Calculated properties

ZrCs3TeBr5 (Cmmm, no. 65) | r2SCAN+rVV10 | calculated band-gap energy: 1.27 eV
FeWTa2 (Fm-3m, no. 225) | DFT (r2SCAN) | ⟨σ_abs⟩/V over the 400–700 nm band for a small sphere in H₂O: 9.7 μm² per μm³
Ti6O11 (P1, no. 1) | r2SCAN+U, with HSE06's ε∞ | εs: 39.8
Cd4Hg4PoTe7 (F-43m, no. 216) | r2SCAN+rVV10 | bulk modulus B0: 42 GPa
MoTiC2 (R-3m, no. 166) | DFT (r2SCAN) | bulk modulus B0: 310 GPa
Be2Ni3Si (P-3m1, no. 164) | DFT (r2SCAN) | bulk modulus B0: 208 GPa
ilmenite-type SnCaO3 | DFT (r2SCAN) | ΔEf: -2.49 eV per atom
Bi2La3Te3 (P6_3/mcm, no. 193) | r2SCAN+rVV10 | density: 7.65 g cm⁻³ | energy relative to competing phases: 150 meV/atom | E_coh: 4.57 eV per atom | DOS(EF): 0.88 per eV per atom
NbLa2BaN4F (I4/mcm, no. 140) | hybrid DFT (HSE06) | calculated smallest direct gap: 1.94 eV | calculated band gap including spin-orbit coupling: 1.94 eV
CuNi2Ba2 (010) (Cmce, no. 64), treated as non-magnetic | DFT (r2SCAN) | surface energy: 0.21 J/m^2
Ba3FeMo2O9 (P4mm) | DFT (r2SCAN) | net spin moment: 0.00 μ_B/atom
Re4W3Al4NaO27 (Pc, no. 7) | DFT (r2SCAN) | bulk modulus B0: 138 GPa